diamond cubic Si, Feᵢ–B_Si pair, charge +1, spin 2, about Cs symmetry, nucleus: Si with 4 Si at 2.37 to 2.45 Å and 1 Fe at 2.49 Å, 2.49 Å from the atom with the most spin
functional: DD-PBE0 on HSE06 geometries
remark: the isotropic part lacks core polarization
Fermi-contact hyperfine coupling a for silicon-29: -3.97 MHz
silicon-29 dipolar hyperfine coupling constant (A∥ − A_iso)/2: -1.22 MHz